Computed values

Within LAK on r2SCAN geometries, an O atom (bonded to 2 In, 1 Ga and 1 Zn; 3.91 Å from the defect) at interstitial H (charge -1; as H on metal; nearest metals In at 1.8 Å, In at 2.3 Å, In at 2.7 Å, In at 3.0 Å and Ga at 3.2 Å) in amorphous In-Ga-Zn-O (In:Ga:Zn = 3:1:1) (remark: such values missed their lab check; a learned potential made the glass; usually not the lowest form at this charge) is found to have a ¹⁷O quadrupolar coupling constant C_Q of 2.86 MHz.

Within r2SCAN-D4/SMD//B3LYP-D4, Si–C bond breaking by F⁻ in aqueous solution for Si(OH)$_3$–CF$_3$, a cluster model of an unexposed or plasma-treated low-k dielectric film (3 further explicit waters, etchant at 1 mol/L, associative path) (remark: this method missed its lab check; the change with temperature is unreliable) is found to have a log10 of the reaction rate per bond in 1/s from the Eyring equation at 80 °C with 1 M etchant of 2.8.

V_O near the Al$_2$SiO$_5$/GaN(0001) interface (1.5 Å into the amorphous Al2SiO5 from interface 2, the N face, (000-1), of GaN against Al2SiO5, at a site bonded to 2 Al + 1 Si) was studied in HSE (remark: one site in one model; the defect moves or rebonds away from this site; its rebonding leaves an atom further out short of a bond), where its spin-only total magnetic moment of the supercell, charge state +2 equals 0.00 μB and its d$_{min}$(Al–Al) across the vacancy, q = +2 equals 2.81 Å.

Ti at an interstitial site in diamond cubic Si (space group Fd$\bar{3}$m, cubic) (charge 0, spin 1, about C3v symmetry, nucleus: Ti with 10 Si at 2.43 to 2.78 Å, part of the defect and with the most spin) was studied in r2SCAN on HSE06 geometries (remark: transition-metal guests' couplings missed their lab check; the ground state is unsure; much of the isotropic part may be the PAW potential's error; the orbital term is left out, and may be large; in a test radical the isotropic part was over 25% off the all-electron value), where its ⁴⁷Ti isotropic hyperfine coupling constant equals -2.24 MHz.

F-doped 2H-MoS$_2$ (P63/mmc) with 1% of S sites substituted (3.7×10²⁰ cm⁻³) (bulk layered crystal, periodic array of neutral dopants, at the undoped r2SCAN+rVV10 lattice, site symmetry m, no spin-orbit coupling) was studied in TASK on r2SCAN+rVV10 geometries (remark: not checked against measurements; another form is close in energy, and other methods may prefer it), where its net magnetic moment per dopant equals 1 μB, its F magnetic moment equals 0.04 μB and its magnetic moment on the neighbours of F equals 0.95 μB.

Within HSE06 (relaxed in HSE06), hydrogen interstitial (H_i) in a-In-Sn-Zn-O with In:Sn:Zn = 3:1:2 (mean over samples) (remark: a learned potential made the glass; the activation energy is too high, to judge by measurements on In-Ga-Zn oxides) is found to have a long-range diffusion barrier relative to the most stable site, q = +1 of 1.18 eV.

Within ωB97M-V//ωB97X-D3(BJ), the gas-phase proton-transfer reaction SiH$_2$ClF + HF → SiH$_2$F$_2$ + HCl is found to have a molar reaction enthalpy Δ$_r$H at T = 298 K of -50.1 kJ mol⁻¹, a reaction free energy ΔG at 100 °C and 1 bar of -48.3 kJ mol⁻¹, a reaction free energy ΔG at 200 °C and 1 bar of -47.7 kJ mol⁻¹, a reaction free energy ΔG at 300 °C and 1 bar of -47.0 kJ mol⁻¹ and a reaction free energy ΔG at 400 °C and 1 bar of -46.4 kJ mol⁻¹.

Os on Ti's site in rutile TiO2 (space group P42/mnm) (charge +3, spin 1/2, about D2h symmetry, nucleus: Os with 6 O at 1.84 to 1.88 Å, part of the defect and with the most spin) was studied in PBEsol on HSE06 geometries (remark: transition-metal guests' couplings missed their lab check; the orbital term is left out, and may be large; the isotropic part lacks core polarization), where its ¹⁸⁹Os anisotropic hyperfine parameter b (A$_∥$ = a + 2b) equals -75.2 MHz.

Within r²SCAN, Ge at an interstitial site in WSi$_2$ (space group I4/mmm, tetragonal) (remark: not checked against measurements; may not be converged with the cell's size; it pushes an atom of Si off its site) is found to have an E$_{sol}$(Ge) vs. bulk Ge of 7.02 eV.

bare Nb(110) following sulfur adsorption, 19.6 × 10¹⁴ cm⁻² S added (0.92 nm² cell) was studied in r2SCAN+rVV10 (remark: a rebuilt layer, which a real surface needn't reach; from a provisional projection), where its ICOHP prior to modification, averaged over the intact Nb–Nb back bonds of a lifted surface Nb that ends up bound to 4 added S equals -2.14 eV and its ICOHP_avg of the unbroken back bonds to Nb following modification (raised surface Nb bearing 4 added S) equals -0.97 eV.

an M-phase (P21/c) ZrO$_2$ (001) film with 6 layers of metal ions and vacuum on both sides (2×1 cell, bare, doped with 2 Dy for Zr and 1 O vacancy per 54 Å² cell, dopants in the middle layers) was studied in LDA on r2SCAN+rVV10 geometries (remark: not checked against measurements; includes the doped film's leaving its phase), where its Dy solution energy with bixbyite Dy$_2$O$_3$ as the Dy source and monoclinic ZrO$_2$ as the sink equals 0.016 eV per Dy and its abs. change in face-to-face E$_{vac}$ offset (doped vs. undoped) equals 0.04 eV.

Within LAK + Landauer transport, B at the Σ3 (110) twist grain boundary in bcc W (interstitial, 4.69 solute atoms per nm²) (remark: the same calculation in r2SCAN missed its lab check on pure metals' clean boundaries; the functionals differ widely on the added resistance; may not be converged) is found to have an excess specific resistance relative to the clean boundary of -0.090 fΩ m², an area-normalized resistance of 1.98 fΩ m², an average electron reflection coefficient of 58.0 % and a Landauer–Büttiker conductance per unit area of 0.2932 ×10¹⁵ S/m².

Within r²SCAN, a Ga atom (with a share of the trapped electrons; neighbours O at 1.87, 1.88 and 1.95 Å; nearest metal In at 2.68 Å; 1.64 Å from the defect) at an O vacancy (charge 0; the missing O was bonded to 1 In and 2 Ga; nearest metals Ga at 1.6 Å, In at 1.7 Å, Ga at 2.2 Å, Zn at 2.9 Å and In at 3.1 Å) in amorphous In-Ga-Zn-O (In:Ga:Zn = 2:3:1) (remark: a learned potential made the glass) is found to have a number of s electrons gained within the atom's sphere on introducing the defect of 0.09.

Within HSE, N substituting for O neighboring Y substituting for Hf in baddeleyite-type HfO$_2$ (charge +3, spin 1/2, on the O site with 3 Hf at a mean 2.08 Å, about C1 symmetry, nucleus: O with 4 Hf at 2.12 to 2.26 Å, 2.53 Å from the atom with the most spin) is found to have a ¹⁷O hyperfine coupling (A$_{xx}$ + A$_{yy}$ + A$_{zz}$)/3 of -9.56 MHz, a ¹⁷O anisotropic hfi parameter (A∥ − a)/2 of -3.24 MHz, an oxygen-17 quadrupole coupling constant (QCC) of -0.97 MHz, a quadrupolar asymmetry parameter η$_Q$ of 0.65, an atomic spin population (Voronoi partitioning) of 0.018 electrons and a s-projected spin magnetization within the atom's PAW sphere of 0.001 electrons.

gaseous Li(OH) (name: hydroxolithium) was studied in binary-encounter-Bethe (BEB) theory on G0W0 levels//ωB97X-D3(BJ) (remark: not checked against measurements), where its total ionisation cross section σ$_{ion}$ for 10 eV electrons equals 0.199 Å², its total ionisation cross section σ$_{ion}$ for 12 eV electrons equals 0.671 Å², its total ionisation cross section σ$_{ion}$ for 15 eV electrons equals 1.34 Å², its total ionisation cross section σ$_{ion}$ for 20 eV electrons equals 2.32 Å², its total ionisation cross section σ$_{ion}$ for 30 eV electrons equals 3.48 Å² and its total ionisation cross section σ$_{ion}$ for 50 eV electrons equals 4.39 Å².

Within r2SCAN ΔSCF on r2SCAN+rVV10 geometries, a surface Pd atom (bonded to 9 Pd, and to C of the adsorbate; 0.1 Å above the adsorbate-free surface's top heavy atom; one of 5 alike) beside reacted W(CO)6 (split into C5O5W (on Pd) and CO (on Pd)) on clean Pd(111) (coverage 0.95 per nm²) (remark: its lab check passed, but had no case like this; other products may be lower) is found to have a Pd 3d5/2 core-level binding energy (CLBE, Fermi-level reference, aligned to one measured peak) of 335.51 eV, a Pd 3d5/2 binding energy shift relative to the substrate peak of 0.42 eV, an initial-state term of ΔE$_B$(Pd 3d5/2) relative to the substrate line of -0.05 eV and a final-state term of ΔE$_B$(Pd 3d5/2) relative to the substrate peak of 0.47 eV.